Computed values

Crystal & Symmetry & lab value & Functional & Remark & Formation energy [eV per atom] \\
\hline
Zn$_{2}$P$_{2}$S$_{6}$ & C2/m & - & BLYP & it relaxed far from the starting structure & -0.4 \\
Ba2InSbSe5 & Cmc21 & - & DFT (PBEsol) & - & -1.2 \\
Mn$_{3}$B$_{4}$ & Immm & formation enthalpy -236.4 kJ/mol (orthorhombic, 298 K) & MACE-MPA-0 (a learned potential that was trained on PBE), at its own relaxed structure and not DFT's & - & -0.5 \\
cotunnite-type CaH2 & Pnma & formation enthalpy -186.2 kJ/mol (298 K) & PET-MAD (a learned potential that was trained on r²SCAN), at its own relaxed structure and not DFT's & - & -0.7 \\
tetragonal rutile SnO$_{2}$ & - & formation enthalpy -577.6 kJ/mol (tetragonal, 298.15 K) & SCAN & - & -1.8 \\
NaCl-type ThS & - & formation enthalpy -399.6 kJ/mol (cubic, 298 K) & optB86b-vdW & - & -1.9 \\
cotunnite-type PbBr$_{2}$ & - & formation enthalpy -278.7 kJ/mol, or -0.9628 eV/atom (orthorhombic, 298 K) & B3LYP & - & -1.1 \\
V$_{5}$Ge$_{3}$ & I4/mcm & formation enthalpy -331.8 kJ/mol, or -0.4299 eV/atom (tetragonal, 298 K) & optB86b-vdW & - & -0.4 \\